gaseous LaF⁺, doublet, cation of: lanthanum monofluoride | ωB97X-D3(BJ) | zero-point energy 0.037 eV | harmonic frequency ωe 600 cm-1
gaseous ZrCp2Cl⁺, singlet, cation of: chlorobis(cyclopentadienyl)zirconium | ωB97X-D3(BJ) | zero-point energy 4.695 eV
gaseous YCl2(SMe), name: dichloro(methanethiolato)yttrium | ωB97X-D3(BJ) | zero-point energy 1.117 eV | lowest harmonic wavenumber ν̃_min 30 cm-1 | highest vibrational frequency in the harmonic approximation 3175 cm-1
gaseous MoO(Me-amd)⁺, singlet, cation of: (N,N'-dimethylacetamidinato)oxomolybdenum | ωB97X-D3(BJ) | zero-point energy 3.703 eV
gaseous Mo(NtBu)Cl2⁻, doublet, anion of: (tert-butylimido)dichloromolybdenum | ωB97X-D3(BJ) (remark: a ground state's spin is unsure) | zero-point energy 3.500 eV
gaseous RhH(PF3)3⁺, doublet, cation of: hydridotris(trifluorophosphine)rhodium | ωB97X-D3(BJ) | zero-point energy 1.118 eV
gaseous VO2, name: vanadium dioxide | ωB97X-D3(BJ) | zero-point energy 0.149 eV
gaseous triaz, name: the neutral radical of the 1,3-diisopropyltriazenido ligand | ωB97X-D3(BJ) | zero-point energy 5.510 eV
gaseous Mo(CO)2(PF3), name: dicarbonyl(trifluorophosphine)molybdenum | ωB97X-D3(BJ) | zero-point energy 0.763 eV
gaseous Si(SH)3⁻, singlet, anion of: tris(sulfanyl)silicon | ωB97X-D3(BJ) | zero-point energy 0.789 eV | lowest harmonic wavenumber ν̃_min 130 cm-1 | highest vibrational frequency in the harmonic approximation 2737 cm-1
gaseous WOF4(OMe2), name: (dimethyl ether)tetrafluorooxotungsten | ωB97X-D3(BJ) | zero-point energy 2.612 eV
gaseous GeF4(NH3)⁺, doublet, in loosely held pieces, cation of: amminetetrafluorogermanium | ωB97X-D3(BJ) | zero-point energy 1.202 eV
gaseous Zr(NEtMe)⁺, triplet, rearranged, cation of: (ethylmethylamido)zirconium | ωB97X-D3(BJ) | zero-point energy 3.008 eV
gaseous Co(CO)2(NO)(NH3)⁺, doublet, cation of: amminedicarbonyl(nitrosyl)cobalt | ωB97X-D3(BJ) | zero-point energy 1.664 eV
gaseous CH2(SiMe3)2⁺, doublet, cation of: bis(trimethylsilyl)methane | ωB97X-D3(BJ) | zero-point energy 6.794 eV
gaseous SiCl2(C2H4)⁻, doublet, rearranged, anion of: dichloro(ethylene)silicon | ωB97X-D3(BJ) | zero-point energy 1.466 eV
gaseous HfCpBr2⁺, singlet, cation of: dibromo(cyclopentadienyl)hafnium | ωB97X-D3(BJ) | zero-point energy 2.364 eV
gaseous SiH3Et⁺, doublet, cation of: ethylsilane | ωB97X-D3(BJ) | zero-point energy 2.368 eV
gaseous GeHCl2⁻, singlet, anion of: dichlorogermyl radical | ωB97X-D3(BJ) | zero-point energy 0.245 eV
gaseous AlH(NEt2)⁻, singlet, anion of: (diethylamido)hydridoaluminium | ωB97X-D3(BJ) | zero-point energy 3.917 eV
gaseous FeCl2(CO)3⁺, sextet, cation of: tricarbonyldichloroiron | ωB97X-D3(BJ) (remark: a ground state's spin is unsure) | zero-point energy 0.660 eV
gaseous Mn(CO)2, name: dicarbonylmanganese | ωB97X-D3(BJ) | zero-point energy 0.424 eV | lowest harmonic wavenumber ν̃_min 78 cm-1 | highest vibrational frequency in the harmonic approximation 2143 cm-1
gaseous Rh(CO)(PMe3), name: carbonyl(trimethylphosphine)rhodium | ωB97X-D3(BJ) | zero-point energy 3.343 eV
gaseous Co(SiCl3), name: (trichlorosilyl)cobalt | ωB97X-D3(BJ) | zero-point energy 0.163 eV | lowest harmonic wavenumber ν̃_min 83 cm-1 | highest vibrational frequency in the harmonic approximation 548 cm-1